First-principles data

A two-dimensional (2D) nanosheet of monoclinic HfTiSnS6 in #8 (3 layers thick) was studied in HISS, where its calculated VBM–CBM gap equals 1.8 eV.

Within N12-SX, monoclinic Rb2TiBr4I2 in #12 is found to have a calculated VBM–CBM gap of 2.3 eV.